Calculated properties

Hf2VAl3 (space group P6_3/mmc) was studied in r2SCAN + SOC, where its magnetic anisotropy constant equals 2.76 MJ/m³, its magnetic anisotropy energy equals 1.8 meV per magnetic atom, its magnetic anisotropy field equals 30 T, its magnetic hardness parameter equals 8.14, its bound on the energy product equals 10 kJ/m³ and its spin magnetisation equals 0.23 T.

RbCr2RhO8 (space group C2/m) was studied in r²SCAN, where its volume equals 15.5 Å³/atom.

Within r2SCAN+U, K2MnSn3O8 (space group R3m) is found to have an electron effective mass of 0.41 m_e.

Rh5IrZn6 (space group Cmmm) was studied in r²SCAN, where its absorption of a small sphere in water (400 to 700 nm) equals 21 μm²/μm³ and its absorption of a small sphere in water (700 to 1350 nm) equals 6.6 μm²/μm³.

Within HSE, C26H30O19 (space group C2) is found to have a theoretical band gap of 3.72 eV.

TiNiRuGa (space group F-43m) was studied in r²SCAN, where its electrons per atom (filled shells, Ti 3d) equals 2.8, its band centre from the Fermi level (filled shells, Ti 3d) equals -2.69 eV, its electrons per atom (filled shells, Ni 3d) equals 8.8, its band centre from the Fermi level (filled shells, Ni 3d) equals -2.73 eV, its electrons per atom (filled shells, Ru 4d) equals 7.5 and its band centre from the Fermi level (filled shells, Ru 4d) equals -2.83 eV.

Tl2TiW3O12 (space group C2) was studied in r²SCAN, where its volume equals 15.2 Å³/atom.

Pt2Ag2Au5 (space group P-1) was studied in r²SCAN, where its resistivity times mean free path along worst axis equals 13.5 ×10⁻¹⁶ Ω m².